{"formula": "LaNbS4", "sg": "C2/c", "xc": "r²SCAN", "avg. 1NN shell distance (S site) [Å]": 2.392}